Simulation summary

| Crystal | Symmetry | Theory | Result |
|---|---|---|---|
| antifluorite K2PtCl6 | - | r2SCAN+rVV10 | band gap pressure coefficient -87.3 meV/GPa; computed slope of Eg versus the natural logarithm of volume 1.90 eV; computed logarithmic volume derivative of the minimum direct bandgap 1.90 eV; hydrostatic bulk modulus 21.7 GPa |
| HfRuGe2 | Pbam | DFT (r2SCAN) | nearest-neighbour bond length d(Ru–Ge) 2.43 Å; closest Ge–Ge contact distance 2.45 Å; nearest-neighbour bond length d(Hf–Ge) 2.68 Å |